Formula  Case  Theory  Remark  Result
GeH4/a-HfO2 (6.7 F nm⁻²)  non-dissociative adsorption, θ = 0.84 nm⁻²  rev-vdW-DF2//r2SCAN+rVV10  not checked against measurements; one small patch, and a learned potential made the glass; the surface is metastable, as it has a lower form  binding energy to the surface (negative if bound) -0.39 eV
Si2Cl6 on Ni/Si-terminated NiSi(111) with preadsorbed Cp (1.9 nm⁻²)  surface cell area 1.54 nm²  optB88-vdW//rev-vdW-DF2  the same calculation in rev-vdW-DF2 missed its lab check on clean surfaces  ΔE_ads (negative for stable adsorption) -0.96 eV
atomic I adsorbed on Si-terminated tetragonal MoSi2(112) precovered with 1.8 C6H6 per nm²  1.65 nm² cell  RPBE//rev-vdW-DF2  the same calculation in rev-vdW-DF2 missed its lab check on clean surfaces; an adsorbed state may be short-lived  ΔE_ads (negative for stable adsorption) -2.09 eV
AlH2Cl* on Al-terminated NiAl(100)  -  RPBE//rev-vdW-DF2  the same calculation in rev-vdW-DF2 missed its lab check  ΔE_ads (negative for stable adsorption) -2.20 eV; formation energy, ΔE_form, using solid Al, HCl gas and H2 gas as references -2.41 eV
B2H6 adsorbed on bare hexagonal La2O3(0001)  coverage 0.83 per nm², intact  RPBE-D3//r2SCAN+rVV10  not checked against measurements; at best metastable, as a reacted form is lower in r2SCAN+rVV10  binding energy to the surface (negative if bound) -0.32 eV
InMe3 adsorbed on amorphous Ta2O5 with 4.7 OH per nm²  non-dissociative adsorption, θ = 0.79 nm⁻²  ωB97M-V//r2SCAN+rVV10  not checked against measurements; partly dissociated, with a bond stretched by over 18%; distant slab atoms move, so it may depend on the cell's size; one small patch, and a learned potential made the glass; the surface is metastable, as it has a lower form  binding energy to the surface (negative if bound) -1.29 eV
Si3H8 adsorbed on Co/Si-terminated CoSi(100) precovered with 3.4 CO per nm²  1.17 nm² cell  RPBE//rev-vdW-DF2  the same calculation in rev-vdW-DF2 missed its lab check on clean surfaces; it may split as it lands  ΔE_ads (negative for stable adsorption) -0.95 eV
Mo(CH2CHCH2)4 adsorbed on Mo(110) precovered with 9.1 CO per nm²  1.75 nm² cell  optB88-vdW//rev-vdW-DF2  the same calculation in rev-vdW-DF2 missed its lab check on clean surfaces; includes a transfer of charge that depends on the cell, and is probably overstated  ΔE_ads (negative for stable adsorption) -1.13 eV
dicobalt hexacarbonyl tert-butylacetylene adsorbed on fluorinated rutile SnO2(110), with 4.7 terminal F and 4.7 bridging F per nm²  non-dissociative adsorption, θ = 0.78 nm⁻²  rev-vdW-DF2//r2SCAN+rVV10  not checked against measurements; its spin isn't that in which it was relaxed; the gap nearly closes, so it's sensitive to the cell and method; depends on the slab's thickness  binding energy to the surface (negative if bound) -1.27 eV
GaMe3 adsorbed on bare tetragonal SrTiO3(001), TiO2-ended  coverage 0.83 per nm², intact  RPBE-D3//r2SCAN+rVV10  not checked against measurements; the real surface's reconstruction is left out  binding energy to the surface (negative if bound) -1.20 eV
NH3 adsorbed on Ru(0001) precovered with 2.9 PF3 per nm²  1.02 nm² cell  optB88-vdW//rev-vdW-DF2  the same calculation in rev-vdW-DF2 missed its lab check on clean surfaces  ΔE_ads (negative for stable adsorption) -1.38 eV; change in adsorption energy relative to the clean surface (positive = weaker binding) -0.21 eV
IrCl(CO)3 adsorbed on Si-terminated IrSi(011) (axes b < a < c) precovered with 7.6 Cl per nm²  1.57 nm² cell  r2SCAN+rVV10//rev-vdW-DF2  the same calculation in rev-vdW-DF2 missed its lab check on clean surfaces; a bond is so stretched that an adsorbate may be little more than its pieces; the layer rearranges into a higher form than its reference, and a lower one may exist; an adsorbed state may be short-lived; it may split as it lands  ΔE_ads (negative for stable adsorption) -1.00 eV; change in adsorption energy relative to the clean surface (positive = weaker binding) 2.44 eV
CF2 adsorbed on GaAs(100)-(2×2), ending in As dimers with one H each  coverage 0.78 per nm², intact  r2SCAN+rVV10 in VASP  not checked against measurements; at best metastable, as a reacted form is lower in r2SCAN+rVV10; a bond of the surface opens  binding energy to the surface (negative if bound) -1.41 eV
CH3CHCH2 on Al/Rh-terminated RhAl(110) with 5.9 preadsorbed Al(CH3) per nm²  surface cell area 1.01 nm²  optB88-vdW//rev-vdW-DF2  the same calculation in rev-vdW-DF2 missed its lab check on clean surfaces  ΔE_ads (negative for stable adsorption) -0.28 eV
Sc(MeCp)3 adsorbed on Sc/Si-terminated ScSi(010) (axes c < a < b)  -  optB88-vdW//rev-vdW-DF2  the same calculation in rev-vdW-DF2 missed its lab check; an adsorbed state has a lower form, perhaps behind a barrier  ΔE_ads (negative for stable adsorption) -2.09 eV; formation energy, ΔE_form, using solid Sc, CH4 gas and H2 gas as references 13.90 eV
SiMe4 adsorbed on Ge(100)-(2×1), with one OH and one H on each dimer, and every OH on the same side of the row  non-dissociative adsorption, θ = 0.78 nm⁻²  r2SCAN+rVV10  not checked against measurements  binding energy to the surface (negative if bound) -0.38 eV
Al(MeCp)(CH3)2 adsorbed on Al-terminated D023-ZrAl3(110)  -  RPBE//rev-vdW-DF2  the same calculation in rev-vdW-DF2 missed its lab check; some starts fell apart, so it may be short-lived  ΔE_ads (negative for stable adsorption) -0.15 eV; formation energy, ΔE_form, using solid Al, CH4 gas and H2 gas as references 8.44 eV
Al(C2H5)3 adsorbed on Al-terminated Al3Ti(110) precovered with 12.9 F per nm²  1.4 nm² cell  optB88-vdW//rev-vdW-DF2  the same calculation in rev-vdW-DF2 missed its lab check on clean surfaces; the surface itself rearranges; the search may have missed a lower arrangement of the layer; may include a further rebuilding of the surface  ΔE_ads (negative for stable adsorption) -1.35 eV
SiF4 on the (111) face of fluorinated bixbyite In2O3 with 3.4 bridging F/nm²  non-dissociative adsorption, θ = 0.56 nm⁻²  HSE06-D3//r2SCAN+rVV10  not checked against measurements; a bond of the surface opens  binding energy to the surface (negative if bound) -1.05 eV
Al(CH3)3 adsorbed on Al-terminated RuAl(100) precovered with 3.1 (Cp) per nm²  1.61 nm² cell  r2SCAN+rVV10//rev-vdW-DF2  the same calculation in rev-vdW-DF2 missed its lab check on clean surfaces  ΔE_ads (negative for stable adsorption) -0.73 eV
Zn(C2H5)2 adsorbate on Ir(111) predosed with 1.9 hfac per square nanometre  1.61 nm² cell, hfac: hexafluoroacetylacetonate  r2SCAN+rVV10//rev-vdW-DF2  the same calculation in rev-vdW-DF2 missed its lab check on clean surfaces  ΔE_ads (negative for stable adsorption) -2.59 eV
Co(iPr-dad)2 adsorbed on Si-terminated CoSi2(111) precovered with 6.1 Co per nm²  1.49 nm² cell, iPr-dad: 1,4-diisopropyl-1,4-diazabutadiene  RPBE//rev-vdW-DF2  the same calculation in rev-vdW-DF2 missed its lab check on clean surfaces  ΔE_ads (negative for stable adsorption) 0.19 eV
CH3* on Al/Ir-terminated IrAl(110) precovered with 9.8 F*/nm²  surface cell area 1.02 nm²  r2SCAN+rVV10//rev-vdW-DF2  the same calculation in rev-vdW-DF2 missed its lab check on clean surfaces; the surface itself rearranges; the layer rearranges into a higher form than its reference, and a lower one may exist; an adsorbed state may be short-lived; the layer has a lower arrangement that the search missed; the search may have missed a lower arrangement of the layer; may include a further rebuilding of the surface  ΔE_ads (negative for stable adsorption) -2.03 eV; change in adsorption energy relative to the clean surface (positive = weaker binding) -0.11 eV
SiH2I2 adsorbed on Si(111), with one Cl on each top Si atom  coverage 0.87 per nm², intact  ωB97M-V//r2SCAN+rVV10  not checked against measurements  binding energy to the surface (negative if bound) -0.39 eV
EtOH adsorbed on fluorinated bixbyite Y2O3(111), with 9.3 F per nm²  non-dissociative adsorption, θ = 0.52 nm⁻²  HSE06-D3//r2SCAN+rVV10  not checked against measurements; one of several forms of this termination  binding energy to the surface (negative if bound) -1.03 eV
GaEt3 on bare Ta(110)  non-dissociative adsorption, θ = 0.81 nm⁻²  r2SCAN+rVV10  this method missed its lab check; at best metastable, as a reacted form is lower in r2SCAN+rVV10  binding energy to the surface (negative if bound) -2.61 eV
SiH2Cl2 on an initially clean (110) surface of GaSb  non-dissociative adsorption, θ = 0.63 nm⁻²  ωB97M-V//r2SCAN+rVV10  the same calculation in r2SCAN+rVV10 missed its lab check; at best metastable, as a reacted form is lower in r2SCAN+rVV10  binding energy to the surface (negative if bound) -0.57 eV
CO on clean 4H-SiC(11-20)  non-dissociative adsorption, θ = 0.93 nm⁻²  RPBE-D3//r2SCAN+rVV10  the same calculation in r2SCAN+rVV10 missed its lab check  binding energy to the surface (negative if bound) -0.92 eV
RhCl(CO)2(ads) on Si-precovered Rh(211) with an Si areal density of 3.7 × 10^14 cm⁻²  surface cell area 1.07 nm²  optB88-vdW//rev-vdW-DF2  the same calculation in rev-vdW-DF2 missed its lab check on clean surfaces; a bond is so stretched that an adsorbate may be little more than its pieces; a ligand is bound by another atom than usual; an adsorbed state may be short-lived; it may split as it lands  ΔE_ads (negative for stable adsorption) -4.36 eV
SiH4 on CO-precovered (9.6 nm⁻²) Si-terminated tetragonal WSi2(112)  surface cell area 1.24 nm²  rev-vdW-DF2  this method missed its lab check on clean surfaces; the surface itself rearranges; the layer rearranges into a lower form than its reference; the layer has a lower arrangement that the search missed; the search may have missed a lower arrangement of the layer; may include a further rebuilding of the surface; the layer is metastable  ΔE_ads (negative for stable adsorption) -0.21 eV; change in adsorption energy relative to the clean surface (positive = weaker binding) 0.03 eV
MoOCl3* on Si-terminated Mo3Si(110) precovered with 17.7 Si*/nm²  surface cell area 1.35 nm²  rev-vdW-DF2  this method missed its lab check on clean surfaces; the surface itself rearranges; an adsorbed state may be short-lived; the search may have missed a lower arrangement of the layer  ΔE_ads (negative for stable adsorption) -2.83 eV; change in adsorption energy relative to the clean surface (positive = weaker binding) 0.42 eV
atomic N on clean non-crystalline Al2O3  0.90 adsorbates per nm²  HSE06-D3//r2SCAN+rVV10  not checked against measurements; one small patch, and a learned potential made the glass  binding energy to the surface (negative if bound) -1.26 eV; adsorption energy relative to ½ N2 3.64 eV